[DFT-r2SCAN] intermetallic ScHfRuCo (P4mm, tetragonal): bulk modulus = 148 GPa
[MS0] hafnium zirconium cobalt silicide HfZrCoSi2 (I-4m2, tetragonal): magnetic moment = 0.31 μB per atom
[DFT-PBEsol] intermetallic Fe5Rh (C2/m, monoclinic), (100) facet, d_slab = 17.2 Å: magnetic moment = 2.30 μB per atom
[DFT (LDA)] Zr7C3N4 (Cm, monoclinic), Si substituting for C (Si_C) (site 2 of 3), 1/9 substitution (remark: doubtful: it includes the strain energy of another functional's geometry): substitution energy = 3.24 eV